## hexagonal SrCuP (P6₃/mmc)
HSE06 + spin-orbit coupling results
electron band mass: 0.60 m_e

## monoclinic Na₃LaY₂Se₆ (C2/m)
r²SCAN+rVV10 results
electron effective mass along b: 0.52 m_e
electron effective mass in a direction tilted 6 degrees from the a axis: 0.53 m_e
conduction-band effective mass at 6° from the normal to the (001) plane: 0.66 m_e

## SnCO3 (Pnma)
hybrid DFT (HSE06) results
calculated minimum direct energy gap: 4.44 eV
calculated SOC-corrected band gap: 3.66 eV
calculated minimum direct band gap with spin-orbit coupling: 4.41 eV

## orthorhombic Mg₂RhIn₃ (Pmma)
DFT (r2SCAN) results
per-atom electron population of the occupied Rh(4d) states: 8.6
DOS-weighted average of E − EF over occupied Rh 4d states: -2.38 eV
per-atom electron population of the occupied In(5s) states: 1.3
DOS-weighted average of E − EF over occupied In 5s states: -5.70 eV
per-atom electron population of the occupied In(5p) states: 2.5
DOS-weighted average of E − EF over occupied In 5p states: -2.91 eV

## Nb3Mo2Mn (Cmmm)
DFT (r2SCAN) results
NN Nb–Mn separation: 2.76 Å
NN Nb–Mo separation: 2.76 Å

## trigonal Rb₃KLi₂Bi₂ (P3m1)
r²SCAN+rVV10 results
m* of holes parallel to the (001) plane: 1.0 m_e
mh* along c: 4.2 m_e

## cubic YTiIr₂ (Fm3̄m)
DFT (r2SCAN) results
calculated SOC-corrected band gap: 0.00 eV

## Co2AsTe (P-6m2)
DFT (r2SCAN) results
bare conduction-electron plasma energy Ep: 4.33 eV
smallest principal Drude plasma energy ħω_p: 4.19 eV
ħω of the lowest plasmon: 19.87 eV
Q_LSP (−ε′/ε″) at 633 nm: 0.32
total solar absorptance of an opaque surface: 39 %
fraction of daylight transmitted by a 10-nm-thick film: 30 %

## monoclinic La₃Ge₄Si₂ (C2/m)
DFT (r2SCAN) results
La 5d PDOS at EF (states/eV/La atom): 0.50
La 4f PDOS at EF (states/eV/La atom): 0.19
Ge 4s PDOS at EF (states/eV/Ge atom): 0.14
Ge 4p PDOS at EF (states/eV/Ge atom): 0.37
Si 3p PDOS at EF (states/eV/Si atom): 0.36

## NiSi(BO3)2 (R-3)
r²SCAN+U results
effective valence band density of states (300 K): 4.4e+20 cm⁻³
valence-band separation Ev1 − Ev2 within the VBM spin channel: 0.00 eV
energy spacing ΔE between the α- and β-spin valence-band tops: 0.02 eV

## Ti8In (I4/mmm)
DFT (r2SCAN) results
wavelength of the reflectance dip: 420 nm
reflectance at the dip: 50 %

## tetragonal Mg₃Pd₄Zn₄ (I4/mmm)
DFT (r2SCAN) results
Pd 4d PDOS at EF (states/eV/Pd atom): 0.18
Zn 3d PDOS at EF (states/eV/Zn atom): 0.006

## Mg4TiAu5 (Pmmm)
DFT (r2SCAN) results
density of electronic states at εF: 0.37 per eV per atom

## triclinic C₂₈H₂₂Cd₃O₂₀P₄ (P1̄)
r²SCAN+rVV10 results
conduction-band mass along the layers: 4.1 m_e
electron DOS mass mde: 4.1 m_e
300 K effective density of conduction-band states NC: 2.1e+20 cm⁻³
energy separation between the two lowest conduction bands: 0.05 eV
effective mass of holes: 6.6 m_e
in-plane hole effective mass: 4.5 m_e

## cubic Ag₇Au (Fm3̄m)
DFT (r2SCAN) results
bare conduction-electron plasma energy Ep: 8.70 eV
Q_LSP (−ε′/ε″) at 633 nm: 12
total solar absorptance of an opaque surface: 9 %
fraction of daylight transmitted by a 10-nm-thick film: 61 %
mean interband ε″ (800–2500 nm): 5.0

## rhombohedral ZrH₂S (R3m)
DFT (r2SCAN) results
calculated band gap: 0.46 eV